First-principles data

Crystal & Symmetry & Functional & Result \\
\hline
Au₄Ca₃Zn₇ & C2/m & r²SCAN & mean Bader charge (Ca) 1.42 e; mean Bader charge (Au) -1.20 e; mean Bader charge (Zn) 0.08 e \\
GaNb₄Te₈ & R3m & r2SCAN+rVV10 & other spins edge below the valence band top 0.12 eV; other spins edge above the conduction band bottom 0.16 eV \\
Ba2Pd4GaSn3 & P-4m2 & r²SCAN & width of hyperbolic range 0.00 eV; mean interband ε2 from 800 to 2500 nm 38 \\
Al₂Au₂La & P4/nmm & r²SCAN & resistivity times mean free path along worst axis 21.5 ×10⁻¹⁶ Ω m² \\